Formula & Space group & System & Method & Result \\
\hline
1T-chromium ditelluride & - & - & HSE & maximum local spin moment 3.214 μB \\
HfZr & P$\bar{6}$m2 & (0001) biaxial strain, ε = +1.5% & r²SCAN & D(E) averaged from about 0.2 eV below to about 0.2 eV above E$_F$ 0.743 states/eV per atom; total energy per atom referenced to zero strain 6.199 meV per atom; average in-plane stress (σ$_{xx}$ + σ$_{yy}$)/2 (tensile > 0) 2.894 GPa \\
MgCdZnO$_3$ & P3m1 & - & GGA-PBEsol & single-crystal elastic constant C33 221.1 GPa; single-crystal elastic constant C44 20.65 GPa; polycrystalline Poisson's ratio ν (Hill average) 0.388; polycrystalline P-wave velocity 5.491 km/s; v$_t$ (polycrystal) 2.352 km/s; elastic Debye temperature θ$_D$ 334.6 K \\
WZ aluminum arsenide & - & in the unit cell of GaAs & GGA-PBEsol & lowest ω$_{opt}$(Γ) (< 0 if imaginary) 65.86 cm^-1 \\